formula; symmetry; functional; volume dependence of the magnetic moment, ∂ln m/∂ln V; bulk modulus −V(∂P/∂V) [GPa]
Mn₂GaAl; P4/mmm, no. 123; r2SCAN meta-GGA; 0.88; 98.8